PBEsol predicts that the O_F defect in rhombohedral lithium hexafluoroniobate [R-3, rhombohedral] (x_O = 4.17%) has a total magnetization of the cell of 1 μB and a maximum atom-resolved spin moment of 0.717 μB.

r²SCAN predicts that a (10-11)-oriented rhombohedral intermetallic CoCu6 surface [R-3m, rhombohedral] (10.8 Å thin film) has an average nearest-neighbor distance of 2.472 Å, a slab thickness between the outermost nuclei of 10.37 Å and a minimum interatomic distance of 2.395 Å.

MACE-MPA-0 (machine-learned potential) predicts that the Tl_Al defect in monoclinic indium gallium aluminum antimonide (In3GaAl2Sb6) [P2, monoclinic] (1-in-4 replacement) has an energy of substitution of 0.59 eV.

r²SCAN gives the F_O defect (4-fold site) in monoclinic yttrium zirconate [C2/m, monoclinic] (1-in-21 replacement) a calculated maximum bandgap in the neighbourhood of the Fermi energy of 3.674 eV and a calculated energy gap between occupied and unoccupied states of 0.734 eV.

vdW-DF-cx gives the Pb_Al defect in monoclinic Cu2Al2S3Se [C2, monoclinic] (1-in-8 replacement) a calculated maximum bandgap in the neighbourhood of the Fermi energy of 1.319 eV and a calculated energy gap between occupied and unoccupied states of 0.000 eV.

r²SCAN+SOC predicts that the v_Ag^0 defect (5-fold site) in tetragonal intermetallic SrAg4 [I4/mmm, tetragonal] (25-atom simulation cell, Ag-rich chemical potentials) has a ΔEf of 0.56 eV.

PBEsol predicts that the Al_As defect in a sheet of Co2AsTe2 (1-in-7 replacement) has an energy of substitution of 0.27 eV.

PBEsol predicts that a neutral In interstitial in Sc6In2O [Fm-3m] (36-atom cell) has an electronic density of states near the Fermi level (within about 0.4 eV) of 0.998 states/eV per atom.

rev-vdW-DF2 predicts that the Ta_i^0 defect in trigonal TaPt2SSe5 [P3m1, trigonal] (36-atom supercell, elemental reference states) (remark: doubtful: it includes the strain energy of another functional's geometry) has a ΔEf of 0.67 eV.

HISS gives the (110) surface of tetragonal barium copper arsenide (BaCuAs) [I41md, tetragonal] (9.4 Å thin film) (remark: doubtful: it includes the strain energy of another functional's geometry) a surface energy per unit area of 0.59 J/m^2.

SevenNet-l3i5 (machine-learned potential) gives the W_Mo defect in hexagonal ordered MoAs0.5P0.5 [P-6m2, hexagonal] (1-in-18 replacement) an energy of substitution of 0.57 eV.

PBEsol predicts that Br substituting for F (site 1 of 2) in In2ZrF6 [C2/m] (1 in 18) has a ⟨dNN⟩ at the dopant site of 2.706 Å.

GW (G0W0 from r²SCAN) gives N substituting for O (site 1 of 8) in MgAl10O16 [R3m] (1 in 16) a calculated maximum bandgap in the neighbourhood of the Fermi energy of 4.086 eV and a calculated energy gap between occupied and unoccupied states of 2.383 eV.

PBEsol+D3 gives tetragonal cesium copper fluoride (CsCuF3) [P4/mbm, tetragonal] (remark: doubtful: it includes the strain energy of another functional's geometry) a formation energy per atom of -2.06 eV/atom.

r²SCAN predicts that LaY2B6 [R-3m] has an average volume per atom of 12.9 A^3/atom.

PET-OMAD-S (machine-learned potential) gives a (110)-oriented tetragonal intermetallic YAg2Al2 surface [P4/nmm, tetragonal] (4.2 Å thin film) a surface energy per unit area of 1.27 J/m^2.